DFT results

amorphous InGaZnO4 (cooled at 3 K/ps), O atom (bonded to 3 In and 1 Zn; 2.95 Å from the defect) at interstitial H (charge -1; as a hydroxyl; nearest metals Zn at 2.5 Å, Ga at 2.7 Å, Ga at 2.8 Å, Zn at 2.8 Å and In at 2.9 Å); r2SCAN meta-GGA (remark: not checked against measurements; a learned potential made the glass; metals trap two of the electrons, and in HSE06 such forms are almost never as stable as charge +1; without the cell's charged background, about 0.2 eV higher per unit of positive charge; with the core hole its sign may differ); O 1s binding energy shift in the initial-state approximation, relative to the O mean in the pristine film: -0.50 eV; O 1s BE shift (initial state only, same atom, defective minus pristine): -0.11 eV